Calculated properties

adsorbed SiHBr2 on the Si termination of C49-TiSi2(021) (indexed with a < c < b) by rev-vdW-DF2 => net Bader charge on the adsorbate -0.38 e, work function change on adsorption (one adsorbate per 1.36 nm²) -0.01 eV, highest harmonic wavenumber of the adsorbate 1703 cm-1
amorphous InGaZnO4, O atom (bonded to 2 In and 2 Zn; 2.65 Å from the defect) at an O vacancy holding one H (charge -1; as H on metal; the missing O was bonded to 1 In, 2 Ga and 1 Zn; nearest metals Ga at 2.0 Å, Zn at 2.0 Å, Ga at 2.2 Å, In at 2.4 Å and Zn at 3.3 Å) by DFT (r2SCAN) (remark: such values missed their lab check; a learned potential made the glass; it may ionize in a larger cell; metals trap two of the electrons, and in HSE06 such forms are almost never as stable as charge +1) => quadrupole coupling C_Q of ¹⁷O -2.73 MHz, field-gradient asymmetry η 0.72